First-principles data

- tetragonal GeNb2SiSb2 [P-4m2]: WC N(E) within ~0.2 eV of E_F 0.218 states/eV per atom
- monoclinic VCr2 [C2/m]: GGA-PBEsol N(E) within ~0.2 eV of E_F 0.578 states/eV per atom
- SnSi2Ge3 [P3m1]: GGA-PBEsol N(E) within ~0.2 eV of E_F 0.089 states/eV per atom, Voigt–Reuss–Hill shear modulus 41.52 GPa, modulus of elasticity (Hill average) 103.5 GPa, c11 125.3 GPa, c12 42.74 GPa, c13 33.04 GPa
- orthorhombic TiRuC [Pmn2_1]: LDA N(E) within ~0.2 eV of E_F 0.558 states/eV per atom
- tetragonal TaAu [P4/mmm], cell parameters taken from TaPt: HSE12 N(E) within ~0.2 eV of E_F 0.457 states/eV per atom, Fermi-surface average of v_F 8.654 10⁵ m/s
- tetragonal AuZn2Ga [P4/mmm]: HSE N(E) within ~0.2 eV of E_F 0.208 states/eV per atom
- Ca2AuMg [P4/mmm], on the lattice of Ca2AuAg: GGA-PBEsol N(E) within ~0.2 eV of E_F 0.759 states/eV per atom, Fermi-surface average of v_F 4.836 10⁵ m/s
- orthorhombic Ca2Co2BSi [Immm], biaxial ε_∥ = -2%, (100) plane: GGA-PBEsol N(E) within ~0.2 eV of E_F 0.491 states/eV per atom, mean in-plane normal stress in the tension-positive convention -2.996 GPa
- tetragonal PdAuAg [I4mm]: GGA-PBEsol N(E) within ~0.2 eV of E_F 0.387 states/eV per atom, Fermi-surface average of v_F 8.235 10⁵ m/s, Voigt–Reuss–Hill shear modulus 43.08 GPa, modulus of elasticity (Hill average) 118.8 GPa, c11 228.4 GPa, c12 115.1 GPa
- cubic MgHf3C [Pm-3m], cell parameters taken from MgTi3C: HSE N(E) within ~0.2 eV of E_F 0.285 states/eV per atom
- tetragonal FePt2Rh [I-4m2], at 4 gigapascals: r²SCAN+rVV10 N(E) within ~0.2 eV of E_F 0.970 states/eV per atom, Fermi-surface average of v_F 2.935 10⁵ m/s, spin polarization around the Fermi energy 1.79 %, maximum site-projected spin moment 3.388 Bohr magnetons
- luzonite Cu3AsS4, +1% [100] uniaxial strain: GGA-PBEsol N(E) within ~0.2 eV of E_F 0.186 states/eV per atom, E_strain 0.335 meV/atom, σ_uniaxial (tensile > 0) 0.592 GPa
- tetragonal dibarium nitride [P4/nmm], cell parameters taken from Ba2O: GGA-PBEsol N(E) within ~0.2 eV of E_F 0.632 states/eV per atom, direction-averaged Drude plasma frequency 2.241 eV, unscreened plasma energy in the basal plane 2.668 eV, c-axis Drude plasma frequency 0.911 eV, product of resistivity and electron mean free path, averaged over directions 35.56 10⁻¹⁶ Ω m², (ρλ)_ab 25.29 10⁻¹⁶ Ω m²
- tetragonal Hf2ZrC3 [I4/mmm]: r²SCAN N(E) within ~0.2 eV of E_F 0.120 states/eV per atom, direction-averaged Drude plasma frequency 3.344 eV, unscreened plasma energy in the basal plane 3.307 eV, c-axis Drude plasma frequency 3.417 eV, product of resistivity and electron mean free path, averaged over directions 31.03 10⁻¹⁶ Ω m², (ρλ)_ab 32.07 10⁻¹⁶ Ω m²
- tetragonal In4Co [I4/m], cell parameters taken from Mg4Co: r²SCAN N(E) within ~0.2 eV of E_F 0.658 states/eV per atom
- cubic Ta2WCo [Fm-3m], cell parameters taken from Ta2WRu: GGA-PBEsol N(E) within ~0.2 eV of E_F 0.677 states/eV per atom, Fermi-surface average of v_F 3.545 10⁵ m/s, spin polarization around the Fermi energy 41.32 %, maximum site-projected spin moment 1.034 Bohr magnetons